| Crystal | System | Method | Remark | Result |
|---|---|---|---|---|
| gaseous P(CF3)3 | name: tris(trifluoromethyl)phosphine | binary-encounter-Bethe (BEB) theory on Hartree-Fock orbitals with an ωB97M-V threshold | this method missed its lab check | peak total electron-impact ionization cross section 14.3 Å² |
| fluorinated monoclinic HfO2(-111) surface (18.3 F/nm²) | F atom (bonded to Si; one of 3 alike) of intact adsorbed SiF4, adsorbed at a surface density of 0.76 × 10¹⁴ per cm² | PBEsol ΔSCF on r2SCAN+rVV10 geometries | not checked against measurements; the surface is metastable, as it has a lower form | core-level F 1s binding-energy shift (relative to F bonded to Si in gaseous SiF4) -0.50 eV |